DFT results

CHGNet 0.3.0 (machine-learned potential) run on tetragonal Au2MoO6Ti (P4/mmm) finished: volume = 12 Å³ per atom
RPBE run on monoclinic LiNbO2S (Cc) finished: calculated smallest direct gap = 0.982 eV
PBE+D4 run on rhombohedral ordered Mg0.5Cd0.5S (R-3m) finished: mean electron mass = 0.29 electron masses
PW91 run on beta-MoGe2 (I4/mmm), +1% biaxial strain in the (001) plane (remark: without LO-TO splitting) finished: top optical phonon = 255 cm⁻¹
GGA-PBEsol run on orthorhombic FeMnNiPt (Pmmm), (001) biaxial strain, ε = +1% finished: volume = 12 Å³ per atom
PBE+D3(BJ) run on orthorhombic CdO4Sn3 (Pmm2), under 3 GPa pressure finished: volume = 16 Å³ per atom
MACE-MPA-0 (machine-learned potential) run on RuIrAgCu (P3m1) finished: bulk modulus = 169 GPa
PBE+D4 run on orthorhombic AlKSTe (Pmm2), under 4.5 GPa pressure finished: volume = 28 Å³ per atom
PET-OMAD-S (machine-learned potential) run on PbSi (F-43m) finished: volume = 29 Å³ per atom
HSEsol run on cubic PbZrO3 (Pm-3m) finished: calculated smallest direct gap = 3.383 eV
GGA-PBE run on trigonal C6Si5Zr (P31m) (remark: without LO-TO splitting) finished: top optical phonon = 884 cm⁻¹
r2SCAN meta-GGA run on cubic HgO4S (F-43m) finished: lowest optical phonon at the zone centre (negative if imaginary) = -140.8 cm⁻¹